DFT results

shorted metal-ferroelectric-metal structure of Pca2_1 ZrO2(001) with W(110) as top and bottom electrodes, 8 cation planes thick, bcc W strained to fit the film, abrupt single-domain model, polarization counted from cubic fluorite, polarized from bottom to top, with one O moved from the film's outermost layer into the electrode at the top interface, one per 80 Å², neutral cell, planes counted from the interface that the polarization points away from by r2SCAN+rVV10 (remark: not checked against measurements) => out-of-plane polar cation–anion displacement in cation layer 2 0.27 angstrom, out-of-plane polar cation–anion displacement in cation layer 3 0.29 angstrom, out-of-plane polar cation–anion displacement in cation layer 4 0.29 angstrom, out-of-plane polar cation–anion displacement in cation layer 5 0.29 angstrom, out-of-plane polar cation–anion displacement in cation layer 6 0.30 angstrom, out-of-plane polar cation–anion displacement in cation layer 7 0.30 angstrom